HfSSe (P2/m, no. 10), 2D slab, 2 layers; MS2; IP: 5.97 eV